monoclinic W2Ga3Al4 (space group C2/m)
functional: r2SCAN
computed fundamental gap including spin–orbit effects: 0.00 eV

rhombohedral AgSb2TeS3 (space group R-3m)
functional: r2SCAN+rVV10
computed fundamental gap including spin–orbit effects: 0.00 eV

trigonal AlPaVO6 (space group P312)
functional: HSE06
computed fundamental gap including spin–orbit effects: 2.75 eV

orthorhombic ScMg3Au2 (space group Pmc21)
functional: r2SCAN
computed fundamental gap including spin–orbit effects: 0.00 eV

tetragonal La5Bi4Sb (space group I4/m)
functional: r2SCAN+rVV10
computed fundamental gap including spin–orbit effects: 0.00 eV

Mg5ZrAu6 (space group Immm)
functional: r2SCAN
computed fundamental gap including spin–orbit effects: 0.00 eV

triclinic Ga27As26N (space group P1)
functional: HSE06
computed fundamental gap including spin–orbit effects: 0.97 eV

Y5Sb4As (space group I4/mmm)
functional: HSE06
computed fundamental gap including spin–orbit effects: 0.00 eV

TaCoIr (space group C2/m)
functional: r2SCAN
computed fundamental gap including spin–orbit effects: 0.00 eV

tetragonal Li2Mg2NiPtIn2 (space group P-4m2)
functional: r2SCAN
computed fundamental gap including spin–orbit effects: 0.00 eV

VSnSb (space group Fddd)
functional: r2SCAN
computed fundamental gap including spin–orbit effects: 0.00 eV

monoclinic Pt2Sb (space group C2/m)
functional: r2SCAN
computed fundamental gap including spin–orbit effects: 0.00 eV